Computed values

Task: estimate the DFT-r2SCAN result for AgBrCuI [P3m1].
Answer: hole effective mass (harmonic mean over directions) 0.603 m₀

Q: What does DFT-PBEsol give for HgKN3O6 [R3]?
A: The hole effective mass (harmonic mean over directions) is 1.427 m₀, the G_VRH is 6.22 GPa, the Hill-averaged Young's modulus is 17.06 GPa, the C11 is 36.38 GPa and the C12 is 22.75 GPa.

Task: estimate the DFT-r2SCAN result for NaMg2AlSe4 [I-42m] (remark: doubtful).
Answer: hole effective mass (harmonic mean over directions) 1.643 m₀

Q: What does rVV10 give for C12H4Cl4S4 [P21/c] (under an applied pressure of 2 GPa) (remark: doubtful)?
A: The hole effective mass (harmonic mean over directions) is 4.954 m₀.